Simulation summary

rhombohedral Mg₂ScSbO₆ (space group No. 146) | Boltzmann equation in the hybrid HSE06 | HSE06 BTE fraction of phonon thermal conductivity arising from intermode tunneling at room temperature 3.00 % | κL,max/κL,min at room temperature (HSE06, BTE) 1.01 | smallest eigenvalue of κ_lat (HSE06, phonon BTE, T = 300 K) 11.43 W m-1 K-1 | HSE06-BTE average phonon linewidth normalized by frequency at room temperature 1.20 % | average lattice thermal conductivity at room temperature (HSE06) 11.5 W m-1 K-1